Compound, Space group, Functional, Result, experiment
Ba2NbZrO6, P4/mmm, DFT-PBEsol, D_calc 6.506 g cm⁻³; ⟨d_NN⟩ 2.223 angstrom; lattice parameter a 4.134 angstrom; c lattice constant 8.286 angstrom; average of the 12 shortest interatomic distances from the Ba site 2.925 angstrom, -
CdSO4, Cmcm, DFT-PBEsol, D_calc 4.736 g cm⁻³; ⟨d_NN⟩ 1.613 angstrom; lattice parameter a 6.771 angstrom; b 6.331 angstrom; c lattice constant 6.821 angstrom; average of the 8 shortest interatomic distances from the Cd site 2.431 angstrom, CdSO4 (Pmn21): density = 4.691 g/cm³ (293 K)
Pb2HfTiO6, R3m, DFT-PBEsol, D_calc 9.335 g cm⁻³; ⟨d_NN⟩ 2.061 angstrom; lattice parameter a 5.680 angstrom; c lattice constant 14.07 angstrom; minimum pair distance r_min around Pb sites 2.477 angstrom, -
Li2TaNbO6, C2/m, DFT-PBE, D_calc 5.076 g cm⁻³; ⟨d_NN⟩ 1.982 angstrom; lattice parameter a 5.099 angstrom; b 9.727 angstrom; c lattice constant 10.29 angstrom; lattice angle β of the conventional cell 100.4 deg, -
ordered Cd0.5Zn0.5Se, P-4m2, DFT-PBEsol, D_calc 5.553 g cm⁻³; ⟨d_NN⟩ 2.498 angstrom; lattice parameter a 4.121 angstrom; c lattice constant 5.912 angstrom; average of the 4 shortest interatomic distances from the Se site 2.538 angstrom, -
InBN2, Aem2, r²SCAN+rVV10, D_calc 5.687 g cm⁻³; ⟨d_NN⟩ 1.609 angstrom; lattice parameter a 6.378 angstrom; b 5.755 angstrom; c lattice constant 4.888 angstrom; average of the 3 shortest interatomic distances from the In site 2.086 angstrom, -
In5GaP6, P31m, DFT-PBE, D_calc 4.515 g cm⁻³; ⟨d_NN⟩ 2.498 angstrom; lattice parameter a 7.190 angstrom; c lattice constant 6.815 angstrom; average of the 4 shortest interatomic distances from the In site 2.577 angstrom, -
rutile MgF2, P42/mnm, DFT-PBEsol, D_calc 3.137 g cm⁻³; ⟨d_NN⟩ 1.990 angstrom; lattice parameter a 4.640 angstrom; c lattice constant 3.064 angstrom; average of the 6 shortest interatomic distances from the Mg site 1.999 angstrom, "density = 3.18 g/cm³ (Irtran 1), a = 4.621, c = 3.05 Å (sellaite, rutile type, 291 K, X-ray diffraction)"